{"formula": "RhSn2", "sg": "Fm-3m", "xc": "vdW-DF-C09", "K_0 [GPa]": 108}
{"formula": "BaAgCuSb2", "sg": "P4/nmm", "xc": "DFT (LDA)", "formation energy per atom [eV/atom]": -0.53}
{"formula": "Ca3Ni2O6", "sg": "R-3c", "xc": "DFT-HSE06", "theoretical energy band gap [eV]": 2.78}
{"formula": "Fe₃CoPt₄", "sg": "C2/m", "xc": "optPBE-vdW", "net magnetic moment μ [μB per atom]": 1.47}
{"formula": "Sc₅Co₄Sn", "sg": "P4/mmm", "xc": "DFT-r2SCAN", "remark": "doubtful: it relaxed to a cell whose proportions differ from the given one's by over 8%", "second-order elastic constant C13 [GPa]": 63.20, "second-order elastic constant C33 [GPa]": 152.8, "second-order elastic constant C44 [GPa]": 60.00, "largest atomic spin magnetic moment [Bohr magnetons]": 1.339, "orbital moment m_orb of the most strongly magnetic element [Bohr magnetons]": 0.046, "ν_VRH": 0.246}
{"formula": "ordered In₀.₂Ga₀.₆Al₀.₂Sb", "sg": "Cm", "xc": "DFT-r2SCAN", "remark": "doubtful: the gap is so narrow that the bands may be inverted", "effective mass of electrons [mₑ]": 0.03}
{"formula": "ordered Ga₀.₂Al₀.₈As₀.₂Sb₀.₈", "sg": "R3m", "xc": "DFT-r2SCAN", "formation energy per atom [eV/atom]": -0.27}
{"formula": "BaGe₃O₄", "sg": "P-62c", "case": "(10-10)-plane biaxial strain: +0.8%", "xc": "DFT-r2SCAN", "cell length c [Å]": 5.749, "D_calc [g/cm^3]": 5.086, "average nearest-neighbour interatomic distance [Å]": 2.019, "shortest bond length from Ba to its first coordination sphere [Å]": 2.749, "maximum first-shell bond length around barium [Å]": 2.875, "strain perpendicular to the (10-10) plane [%]": -0.865}